formula, system, functional, remark, result
clean W(110) surface, "reaction [S]* + Mo(C6H6)2 → [S]Mo(C6H6)* + C6H6 at a full inhibitor layer of butanethiol (bound by BuSH → C4H9* + S* + ½ H2; 2.7 per nm²), surface cell area 1.48 nm²", r²SCAN+rVV10, an unconfirmed saddle, "d_TS(Mo–S), reacting atoms 2.53 Å; minimum reacting Mo-C separation at the transition state among 6 2.26 Å; longest of the 6 reacting Mo–C distances at the transition state 2.83 Å"
clean Mo(110) surface, "reaction [C4H9S]* + MoCl5 → Cl* + [C4H9S]MoCl4* at a full inhibitor layer of butanethiol (bound by BuSH → C4H9S* + ½ H2; 5.9 per nm²), less one molecule per cell,, surface cell area 1.54 nm²", r²SCAN+rVV10, -, shorter reacting Mo-S distance at the transition state 2.42 Å; longer reacting Mo-S distance at the transition state 3.27 Å; shorter reacting Mo-Cl distance at the transition state 2.56 Å; longer reacting Mo-Cl distance at the transition state 2.83 Å
"dehydrated surface of amorphous SiO2 bearing strained, exposed Si centers and 1.4 free OH groups per square nanometer", "reaction [C4H9S]* + MoCl5 → Cl* + [C4H9S]MoCl4 at a full inhibitor layer of butanethiol (bound by BuSH → C4H9S* + H*; 0.7 per nm²), surface cell area 1.45 nm²", r²SCAN+rVV10, an unconfirmed saddle; one patch of a glass that a learned potential made; the slab has a lower form, "d_TS(Mo–S), reacting atoms 2.36 Å; d_TS(Cl–Si), reacting atoms 2.21 Å; d_TS(Mo–Cl), reacting atoms 2.81 Å; d_TS(S–Si), reacting atoms 2.85 Å"
amorphous InGaZnO4 surface with an OH density of 6.9 nm⁻², "reaction [C4H9S]* + MoO2Cl2 → Cl* + [C4H9S]MoO2Cl at a full inhibitor layer of butanethiol (bound by BuSH + OH* → C4H9S* + H2O; 5.2 per nm²), less one molecule per cell,, surface cell area 1.16 nm²", r²SCAN+rVV10, an unconfirmed saddle; one patch of a glass that a learned potential made; the slab has a lower form, "d_TS(Mo–S), reacting atoms 2.40 Å; d_TS(Cl–In), reacting atoms 2.77 Å; d_TS(Mo–Cl), reacting atoms 2.55 Å; d_TS(S–In), reacting atoms 2.84 Å"